| Formula | Space group | Case | measured | Method | Result |
|---|---|---|---|---|---|
| tetragonal CdGeN₂ | I-42d | - | - | HSEsol | computed minimum direct band gap 2.12 eV; ρ 6.97 g/cc; decomposition energy (negative if stable) 40 meV per atom |
| orthorhombic B₂Fe₂Ga | Cmcm | - | - | r2SCAN | computed band gap E_g 0.00 eV |
| tetragonal As₂CaO₄ | P4₂/mbc | - | - | r2SCAN | bulk modulus B_0 49 GPa |
| AgAsO3 | F-43m | - | - | r2SCAN | total magnetic moment per atom 0.00 μB/atom |
| orthorhombic HfN₆Ta₂Zr | Amm2 | - | - | r2SCAN | total magnetic moment per atom 0.00 μB/atom |
| orthorhombic Ir₆KSi₆Sr₂ | Fmmm | - | - | r2SCAN | ρ 9.43 g/cc; decomposition energy (negative if stable) 15 meV per atom; crystal binding energy relative to isolated atoms 5.84 eV per atom; density of states at the Fermi energy 0.23 per eV per atom |
| MnFe3N4 | P-4m2 | - | - | r2SCAN | decomposition energy (negative if stable) 30 meV per atom; density of states at the Fermi energy 0.20 per eV per atom |
| hexagonal Ge₄WZr(10-10) surface | P6₄22 | - | - | r2SCAN | work function Φ 4.32 eV |
| orthorhombic AgBa₂Cu₃ | Imm2 | - | - | r2SCAN | bulk modulus B_0 42 GPa |
| orthorhombic P₂Th | Pnma | - | - | r2SCAN | V/N 22.0 Å³ per atom |
| LBO (B₃LiO₅) | - | - | band gap = 7.78 eV (298 K, direct) | HSE06 | computed band gap E_g 8.35 eV |
| tetragonal Mg₅S₄Se | I4/mmm | - | - | HSE06+D3 | total magnetic moment per atom 0.00 μB/atom |
| rhombohedral F₆K₄Pb | R-3c | - | - | r2SCAN+rVV10 | V/N 18.7 Å³ per atom |
| KBiS2 | R-3m | neutral Bi vacancy | - | r2SCAN+rVV10 | vacancy-induced change in total magnetic moment 1 μ_B |
| orthorhombic Ni₂RhSb₃Y₃ | Pnma | neutral Y monovacancy (V_{Y}), Y-rich | - | r2SCAN | formation enthalpy 2.95 eV |
| Sc4AsSe3 | I4/mmm | (100) surface | - | r2SCAN | E_ad (intact NH₃, r2SCAN) -0.94 eV |
| IrGe2 | Cmce | (311) surface | - | r2SCAN | E_surf 1.12 J/m² |
| trigonal C₁₄Cr₃Te₆ | P-3 | - | - | r2SCAN | V/N 17.7 Å³ per atom |
| triclinic Lu₈O₁₉Si₄ | P1 | - | - | r2SCAN | V/N 13.2 Å³ per atom |
| orthorhombic InN | Pnnm | - | InN (phase not stated): band gap = 0.7 eV (298 K, low doping, approximate) | r2SCAN | computed band gap E_g 0.06 eV |
| trigonal Pt₈Sn(10-10) surface | P-31m | - | - | r2SCAN | E_surf 1.67 J/m² |
| triclinic Cs₂F₅O₂Ta | P1 | - | - | r2SCAN+rVV10 | V/N 18.1 Å³ per atom |
| trigonal Cu₂Hf₃Ir₃Sb₃Sc₂Sn₂ | P3m1 | - | - | r2SCAN | elastic shear modulus 68 GPa; Young modulus 173 GPa |
| orthorhombic LaO₄V | Pbcn | - | - | r2SCAN | total magnetic moment per atom 0.00 μB/atom |